Calculated properties

NaGaP [No. 164], (0001) face by r2SCAN meta-GGA => IP 2.4 eV
KGeP [No. 186] by AFQMC on cohesion (with the RPA's size correction) => auxiliary-field QMC cohesive energy E_coh 3.15 eV atom⁻¹, proportion of the cohesion energy arising from correlation effects 51 %
Ag2NiO2 [No. 12] by PBEsol+DMFT at 600 K => percentage of magnetic-ion-derived states at the poorer edge of the DMFT gap Eg, reported as 0 if Eg is zero or set by a wide band 0.00 %
Fe2TiO5 [Cmcm], start: r²SCAN by spin-polarised G0W0@r²SCAN (with PBEsol+U's spin-orbit coupling added) => spin–orbit-corrected G₀W₀(r²SCAN) bandgap 2.84 eV, splitting between majority- and minority-spin CBMs in r²SCAN-based G0W0 with spin-orbit interaction 0.00 eV, spin-orbit-corrected offset of the lowest empty d level above EC in single-shot GW starting from r2SCAN 0.00 eV